Calculated properties

* HgCdS (Hg content 68.75%)/MgSSe (Se content 87.5%) heterojunction, strained to InP (001): HSE06+SOC CBO (MgS₀.₁₂₅Se₀.₈₇₅ relative to Hg₀.₆₈₇₅Cd₀.₃₁₂₅S) 2.010 eV, VBO (Hg₀.₆₈₇₅Cd₀.₃₁₂₅S relative to MgS₀.₁₂₅Se₀.₈₇₅) 0.753 eV, computed Eg(Hg₀.₆₈₇₅Cd₀.₃₁₂₅S) 0.813 eV, computed Eg(MgS₀.₁₂₅Se₀.₈₇₅) 3.575 eV
* In₀.₁₂₅Al₀.₂₅Ga₀.₆₂₅As₀.₂₅P₀.₂₅Sb₀.₅/Hg₀.₂₅Zn₀.₃₇₅Mg₀.₃₇₅S₀.₄₃₇₅Se₀.₅₆₂₅ heterojunction, strained to InP (110): HSE06+SOC (remark: this method failed a lab check: barrier for electrons) CBO (Hg₀.₂₅Zn₀.₃₇₅Mg₀.₃₇₅S₀.₄₃₇₅Se₀.₅₆₂₅ relative to In₀.₁₂₅Al₀.₂₅Ga₀.₆₂₅As₀.₂₅P₀.₂₅Sb₀.₅) -0.562 eV
* In0.5625Ga0.4375As/InAs on InP(001): HSE06+SOC CBO (InAs relative to In₀.₅₆₂₅Ga₀.₄₃₇₅As) -0.148 eV, VBO (In₀.₅₆₂₅Ga₀.₄₃₇₅As relative to InAs) -0.134 eV, computed Eg(In₀.₅₆₂₅Ga₀.₄₃₇₅As) 0.601 eV, computed Eg(InAs) 0.319 eV
* Si0.25Ge0.75/Si0.53125Ge0.46875 on Si0.25Ge0.75(110): HSE06+SOC CBO (Si₀.₅₃₁₂₅Ge₀.₄₆₈₇₅ relative to Si₀.₂₅Ge₀.₇₅) -0.176 eV, VBO (Si₀.₂₅Ge₀.₇₅ relative to Si₀.₅₃₁₂₅Ge₀.₄₆₈₇₅) 0.188 eV, computed Eg(Si₀.₂₅Ge₀.₇₅) 0.943 eV, computed Eg(Si₀.₅₃₁₂₅Ge₀.₄₆₈₇₅) 0.955 eV
* In₀.₅₆₂₅Ga₀.₄₃₇₅As₀.₈₁₂₅Sb₀.₁₈₇₅/InGaAs (In content 75%) heterojunction, strained to GaSb (001): HSE06+SOC CBO (In₀.₇₅Ga₀.₂₅As relative to In₀.₅₆₂₅Ga₀.₄₃₇₅As₀.₈₁₂₅Sb₀.₁₈₇₅) -0.093 eV, VBO (In₀.₅₆₂₅Ga₀.₄₃₇₅As₀.₈₁₂₅Sb₀.₁₈₇₅ relative to In₀.₇₅Ga₀.₂₅As) 0.157 eV, computed Eg(In₀.₅₆₂₅Ga₀.₄₃₇₅As₀.₈₁₂₅Sb₀.₁₈₇₅) 0.129 eV, computed Eg(In₀.₇₅Ga₀.₂₅As) 0.194 eV
* LaScO₃/Ba₀.₅Pb₀.₅Hf₀.₇₅Ti₀.₂₅O₃ heterojunction, strained to PrScO₃ (001): a dielectric-dependent hybrid+SOC (remark: this method failed a lab check: barrier for electrons) CBO (Ba₀.₅Pb₀.₅Hf₀.₇₅Ti₀.₂₅O₃ relative to LaScO₃) -1.884 eV
* In₀.₈₁₂₅Al₀.₁₈₇₅As₀.₂₅P₀.₇₅/InP heterojunction, strained to InP (001): HSE06+SOC CBO (InP relative to In₀.₈₁₂₅Al₀.₁₈₇₅As₀.₂₅P₀.₇₅) -0.130 eV, VBO (In₀.₈₁₂₅Al₀.₁₈₇₅As₀.₂₅P₀.₇₅ relative to InP) 0.050 eV, computed Eg(In₀.₈₁₂₅Al₀.₁₈₇₅As₀.₂₅P₀.₇₅) 1.464 eV, computed Eg(InP) 1.384 eV
* GaAs/In0.375Al0.0625Ga0.5625P on GaAs(001): HSE06+SOC CBO (In₀.₃₇₅Al₀.₀₆₂₅Ga₀.₅₆₂₅P relative to GaAs) 0.290 eV, VBO (GaAs relative to In₀.₃₇₅Al₀.₀₆₂₅Ga₀.₅₆₂₅P) 0.455 eV, computed Eg(GaAs) 1.304 eV, computed Eg(In₀.₃₇₅Al₀.₀₆₂₅Ga₀.₅₆₂₅P) 2.049 eV
* Al₀.₆₂₅Ga₀.₃₇₅As₀.₁₂₅Sb₀.₈₇₅/AlSb heterojunction, strained to GaSb (001): HSE06+SOC CBO (AlSb relative to Al₀.₆₂₅Ga₀.₃₇₅As₀.₁₂₅Sb₀.₈₇₅) 0.008 eV, VBO (Al₀.₆₂₅Ga₀.₃₇₅As₀.₁₂₅Sb₀.₈₇₅ relative to AlSb) 0.123 eV, computed Eg(Al₀.₆₂₅Ga₀.₃₇₅As₀.₁₂₅Sb₀.₈₇₅) 1.325 eV, computed Eg(AlSb) 1.456 eV
* Al0.125Ga0.875As0.4375Sb0.5625/Al0.875Ga0.125As0.4375Sb0.5625 on InP(001): HSE06+SOC CBO (Al₀.₈₇₅Ga₀.₁₂₅As₀.₄₃₇₅Sb₀.₅₆₂₅ relative to Al₀.₁₂₅Ga₀.₈₇₅As₀.₄₃₇₅Sb₀.₅₆₂₅) 0.296 eV, VBO (Al₀.₁₂₅Ga₀.₈₇₅As₀.₄₃₇₅Sb₀.₅₆₂₅ relative to Al₀.₈₇₅Ga₀.₁₂₅As₀.₄₃₇₅Sb₀.₅₆₂₅) 0.323 eV, computed Eg(Al₀.₁₂₅Ga₀.₈₇₅As₀.₄₃₇₅Sb₀.₅₆₂₅) 0.861 eV, computed Eg(Al₀.₈₇₅Ga₀.₁₂₅As₀.₄₃₇₅Sb₀.₅₆₂₅) 1.481 eV
* Al0.625Ga0.375As/Al0.5625Ga0.4375P0.6875Sb0.3125 on GaAs(001): HSE06+SOC CBO (Al₀.₅₆₂₅Ga₀.₄₃₇₅P₀.₆₈₇₅Sb₀.₃₁₂₅ relative to Al₀.₆₂₅Ga₀.₃₇₅As) -0.124 eV, VBO (Al₀.₆₂₅Ga₀.₃₇₅As relative to Al₀.₅₆₂₅Ga₀.₄₃₇₅P₀.₆₈₇₅Sb₀.₃₁₂₅) -0.330 eV, computed Eg(Al₀.₆₂₅Ga₀.₃₇₅As) 1.955 eV, computed Eg(Al₀.₅₆₂₅Ga₀.₄₃₇₅P₀.₆₈₇₅Sb₀.₃₁₂₅) 1.501 eV
* CdS0.5Se0.5/Hg0.25Zn0.625Cd0.125S0.5Te0.5 on InP(110): HSE06+SOC CBO (Hg₀.₂₅Zn₀.₆₂₅Cd₀.₁₂₅S₀.₅Te₀.₅ relative to CdS₀.₅Se₀.₅) 0.287 eV, VBO (CdS₀.₅Se₀.₅ relative to Hg₀.₂₅Zn₀.₆₂₅Cd₀.₁₂₅S₀.₅Te₀.₅) -0.665 eV, computed Eg(CdS₀.₅Se₀.₅) 1.670 eV, computed Eg(Hg₀.₂₅Zn₀.₆₂₅Cd₀.₁₂₅S₀.₅Te₀.₅) 1.292 eV